Simulation summary

We ran r2SCAN+rVV10 on the antipolar Pbca phase of HfO2 with Al substituted on 6.25% of the cation sites and 1.56% of the O sites vacant for charge compensation (epitaxially strained to the (001) plane of the polar phase at +3% biaxial strain, in its own lowest-energy orientation, single Hf30Al2O63 SQS) (remark: not checked against measurements) and found that its theoretical Eg (counting any defect levels) is 4.26 eV. We ran r2SCAN on r2SCAN+rVV10 geometries on the adsorbed product of the step H2S → SH* + H* (H2S dissociates at a bond to H) on Ru(0001), with a quarter layer of O in hcp hollows (2×2) (coverage 0.99 per nm²) (remark: the product may have lower forms) and found that its Φ (with adsorbate) is 4.95 eV. We ran a collision-limit estimate on PBE0-D3(BJ) with Lindemann falloff on the gas-phase reaction HMe-amd → CH3NHC(CH3)N + CH3 (HMe-amd: N,N'-dimethylacetamidine) (remark: not checked against measurements) and found that its upper-limit log10 k (k in s⁻¹) at 300 °C with 100 Pa of N2 as bath gas is -9.8. When titanium-doped Hf0.5Zr0.5O2, antipolar orthorhombic phase (Pbca), dopant concentration 6.25% of cation sites (epitaxially strained to the (001) plane of the polar phase at +2% biaxial strain, in its own lowest-energy orientation, single Hf15Zr15Ti2O64 SQS) is calculated with r2SCAN (remark: not checked against measurements), the total energy relative to the ferroelectric orthorhombic (Pca2_1) film is -2.2 meV per formula unit. When the gas-phase ion-pair formation e⁻ + Te(NMe2)2 → Te(NMe2)⁺ + NMe2⁻ + e⁻ is calculated with ωB97M-V//ωB97X-D3(BJ) (remark: not checked against measurements; spin-contaminated), the Eth (thermochemical, 0 K) is 8.78 eV. When a Si atom (in C3H9Si; bonded to 3 C, and to O of the surface) of reacted SiHMe3 (split into C3H9Si (on O) and H (on Mo)) on half-monolayer (2×1) phase of O in triply coordinated sites on Mo(110) (adsorbate coverage of 0.89 per nm²) is calculated with PBEsol ΔSCF on r2SCAN+rVV10 geometries (remark: its lab check passed, but had no case like this; other products may be lower), the EB(Si 2p3/2) (EF = 0, calibrated to one experimental line) is 100.86 eV. When the point defect Ti_i in 4H-silicon carbide (4H polytype, charge +1, spin 3/2, about C3v symmetry, nucleus: C with 4 Si at 1.84 to 1.98 Å and 1 Ti at 2.12 Å, 2.12 Å from the atom with the most spin, mean of 3 alike) is calculated with PBEsol on HSE06 geometries, the isotropic ¹³C hyperfine coupling constant is -1.27 MHz, the ¹³C anisotropic hyperfine parameter b (A∥ = a + 2b) is -1.25 MHz and the spin density integrated over the atom's Voronoi cell is 0.144 electrons. When dimethylbis(methylcyclopentadienyl)hafnium adsorbed on a full inhibitor layer of butanethiol (bound by BuSH + OH* → C4H9S* + H2O; 3.3 per nm²), less one molecule per cell, on amorphous HfO2 with 6.7 OH/nm² (1.19 nm² periodic slab model) is calculated with ωB97M-V//r2SCAN+rVV10 (remark: not checked against measurements; one patch of a glass that a learned potential made), the energy change on adsorption of the intact molecule (negative if bound) is -1.02 eV. When I⁻ production by DEA to gas-phase MoCl2I with MoCl2 as the neutral fragment is calculated with CCSD(T)//ωB97X-D3(BJ) (remark: not checked against measurements), the Eth (thermochemical, 0 K) is -0.33 eV. We ran r2SCAN on the point defect W_Zr in baddeleyite (zirconia) (lowest-energy configuration for each charge state) (remark: the supercell may bias an open shell's anisotropy; not checked against measurements) and found that its dE_f/dε for biaxial strain in the (001) plane, tension positive, q = 0 is 49 meV/% and its dE_f/dε (uniaxial stress ∥ [100], tensile ε > 0, q = 0) is 8 meV/%. We ran PBEsol on the fcc Cu(111) / C49 HfSi2(001) junction (listed from the bottom up, matched at 19:4 surface cells, strained by up to 1.9%, each crystal's close-packed rows turned from the last one's by 1°) (remark: the same calculation in r2SCAN missed its lab check; an idealized interface) and found that its Wad (HfSi2 on Cu) is 2.60 J/m^2. We ran r2SCAN on Ga on Ta's site in amorphous Ta4N5 (mean over sites) (remark: not checked against measurements; a learned potential made the glass) and found that its ΔE_sub, reference: bulk Ga, bulk Ta is 1.85 eV. We ran PBEsol on wurtzite ZnO (stress-free, single domain) (remark: may be wrong, to judge by measurements) and found that its d33 piezoelectric coefficient is 11.8 pm/V, its d31 piezoelectric coefficient is -5.9 pm/V, its d15 piezoelectric coefficient is -13.8 pm/V and its effective d33,f of a film clamped by its substrate, along c is 5.75 pm/V. When an isolated [110] nanowire with a diameter of 0.62 nm, made of cobalt disilicide (space group Fm-3m, No. 225) (Co3Si6 per period, 9 atoms in total) is calculated with r2SCAN (remark: magnetic here, unlike the bulk, perhaps spuriously; functionals differ widely on its moments; another spin state competes), the N(EF) is 0.411 states/(eV atom). We ran harmonic transition-state theory on r2SCAN+rVV10//rev-vdW-DF2 on the reaction CH2CNCH2* → CH2N* + CH2C* on Al-terminated θ-CuAl2(001) (remark: the same calculation in rev-vdW-DF2 missed its lab check on barriers; the barrier may be too low, as DFT didn't follow the whole path) and found that its base-10 logarithm of the per-site reverse rate constant in s⁻¹ at 300 °C and unit coverages is 1.2. We ran PBEsol + Landauer transport on the Σ5 (110)/(7-10)[001] asymmetric tilt grain boundary in fcc Cu (remark: the same calculation in r2SCAN missed its lab check) and found that its RA is 0.209 fΩ m², its 1 − T̄ for electrons incident from the (110) grain (T̄ = mean transmission probability) is 21.1 %, its 1 − T̄ for electrons incident from the (7-10) grain (T̄ = mean transmission probability) is 17.6 % and its G/A (Landauer) is 0.9265 ×10¹⁵ S/m². When the Σ11(113) [1-10]-axis symmetric tilt boundary in face-centered cubic silver is calculated with r2SCAN (remark: this method missed its lab check), the grain boundary formation energy is 0.181 J/m^2 and the excess volume per unit interface area is 0.16 angstrom. We ran r2SCAN on HSE06 geometries on the point defect Fe_i in low quartz (silica) (charge +1, spin 3/2, about C2 symmetry, nucleus: Fe with 4 O at 2.11 Å, part of the defect and with the most spin) and found that its spin density integrated over the atom's Voronoi cell is 2.903 electrons. When a-Ga-Zn-O (Ga:Zn = 2:1) containing an H_i defect (EF at CBM, ½H2 as reference state, 168-atom structure no. 3) is calculated with r2SCAN (remark: a learned potential made the glass; not checked against measurements; includes a lasting rearrangement of the glass), the lowest formation energy over all sites for a hydroxyl next to two trapped electrons at charge -1 is 0.15 eV. When the gas-phase ligand exchange MoH2Cp2 + Al(C2H5)3 → MoH(C2H5)Cp2 + AlH(C2H5)2 is calculated with PW6B95-D3(BJ)//ωB97X-D3(BJ) (remark: not checked against measurements), the H(products) − H(reactants) at 298 K is 63.4 kJ/mol. When the (21-30)-plane 180° domain wall of wz-CdS (IDB* model, kink interval 2½ cells, step mechanism: kink motion, biaxial strain (in the plane perpendicular to the polarization axis): -3%) is calculated with r2SCAN+rVV10, the mean bond distance around Cd atoms in the domain interior is 2.511 angstrom, the mean Cd bond length at the domain wall is 2.507 angstrom and the Cd mean bond length (moving domain wall, transition state) is 2.501 angstrom. We ran scalar-relativistic r2SCAN on an isolated neutral Xe–Au atom pair (lowest-energy state found, μ > 0 for Au(δ+) polarity) and found that its net electric dipole at a pair distance of 0.9 Å is 0.01 D, its net electric dipole at a pair distance of 1 Å is -1.25 D, its net electric dipole at a pair distance of 1.1 Å is -2.08 D, its net electric dipole at a pair distance of 1.2 Å is -2.29 D, its net electric dipole at a pair distance of 1.3 Å is -2.22 D and its net electric dipole at a pair distance of 1.4 Å is -2.12 D. When an isolated neutral Li–Ca atom pair (lowest electronic state found, relative to the separated-atom limit) is calculated with scalar-relativistic ωB97M-V (remark: not checked against measurements), the interatomic potential energy U(r) at r = 0.7 Å is 80.02 eV, the interatomic potential energy U(r) at r = 0.8 Å is 54.92 eV, the interatomic potential energy U(r) at r = 0.9 Å is 37.63 eV, the interatomic potential energy U(r) at r = 1 Å is 25.72 eV, the interatomic potential energy U(r) at r = 1.1 Å is 17.72 eV and the interatomic potential energy U(r) at r = 1.2 Å is 12.46 eV. When the hop of a host Al atom into an adjacent Al vacancy in Cu2Al3 (space group P-3m1, No. 164) (2.94 Å hop of Al from Wyckoff position 1a to Wyckoff position 2d, jump vector (0.33, 0.67, 0.35) in fractional coordinates) is calculated with PBEsol + a wind-force scattering model (remark: the same calculation in r2SCAN missed its lab check; the calculated sign isn't robust), the electron-wind parameter K = ρZ_wind for I ∥ jump vector, counted negative when the wind drives the atom along the electron flow is -24 micro-ohm cm. We ran harmonic transition-state theory on RPBE//rev-vdW-DF2 on CHCHCHC* → CCHCHC* + H* on Co(0001) and found that its decadic logarithm of the forward rate coefficient in s⁻¹ at 200 °C is 9.1, its decadic logarithm of the forward rate coefficient in s⁻¹ at 300 °C is 9.9, its decadic logarithm of the forward rate coefficient in s⁻¹ at 400 °C is 10.4 and its base-10 logarithm of the per-site reverse rate constant in s⁻¹ at 300 °C and unit coverages is 8.9. When a short-circuited metal-insulator-metal stack (metal: Au(111), insulator: wurtzite GaN(0001)) (monodomain ferroelectric 8 cation layers thick, fcc Au strained to be commensurate with it, sharp interfaces, layers indexed from the interface where P points into the film) is calculated with r2SCAN+rVV10 (remark: not checked against measurements), the out-of-plane component of the cation–anion relative polar displacement for cation layer 7 is 0.62 angstrom and the out-of-plane component of the cation–anion relative polar displacement for cation layer 8 is 0.67 angstrom. When an isolated neutral N–Ne atom pair (collision: head-on, energy: CM frame, electronic state: lowest found) is calculated with scalar-relativistic LDA (remark: not checked against measurements), the distance of closest approach at 1000 eV is 0.2634 angstrom and the distance of closest approach at 3000 eV is 0.1445 angstrom. We ran ωB97X-D3(BJ) on the product complex of the gas-phase reaction Si(CH3)2(N(CH3)2)2 + Si(CH3)(OSiH3)3 → Si(CH3)3(N(CH3)2) + Si(OSiH3)3(N(CH3)2) (singlet; second reactant: a molecular model of a methyl; surface modeled: a low-k organosilicate) and found that its Si–N distance (bond broken in the reaction) is 5.93 angstrom, its Mayer bond order (MBO) of the Si–N bond cleaved during the reaction is 0.00, its Si–C distance (bond broken in the reaction) is 4.29 angstrom, its Mayer bond order (MBO) of the Si–C bond cleaved during the reaction is 0.00, its Si-C internuclear distance for the bond formed in going from reactants to products is 1.87 angstrom and its Si-C Mayer bond order (bond formed by the reaction) is 1.17. When Co on Ga's site in beta-Ga2O3 (space group C2/m) (charge -1, spin 3/2, on the Ga site with 6 O at a mean 2.00 Å, about Cs symmetry, nucleus: Ga with 4 O at 1.84 Å, 3.44 Å from the atom with the most spin, mean of 2 alike) is calculated with DD-PBE0 on HSE06 geometries (remark: the isotropic part lacks core polarization), the gallium-69 contact hyperfine constant is 2.41 MHz and the axial hyperfine coupling constant b of ⁶⁹Ga (with A∥ = a + 2b) is 0.36 MHz. When gaseous SiOF (name: fluorooxosilicon) is calculated with CCSD(T)//ωB97X-D3(BJ) (remark: not checked against measurements; spin-contaminated), the vertical ionisation energy (VIE) is 10.90 eV. We ran rev-vdW-DF2 on CH2C(O)CHC(CH)O adsorbed on the Rh(111) surface precovered with 6.0 × 10^14 CO/cm² (periodic surface cell of 1.01 square nanometres) and found that its adsorbate net charge from Bader charge analysis is -0.49 e, its work-function difference between the surface with and without the adsorbate is -0.12 eV and its highest harmonic vibrational frequency of the adsorbate is 3120 cm⁻¹. When Ti substituting for Ir at the Σ3 (111)[1-10] symmetric tilt grain boundary in CsCl-type IrAl (substituting on the most compressed Ir site, one solute atom per 0.62 nm²) is calculated with r2SCAN (remark: not checked against measurements), the solute segregation energy, referenced to a substitutional site in bulk IrAl (negative values favour segregation) is -0.95 eV.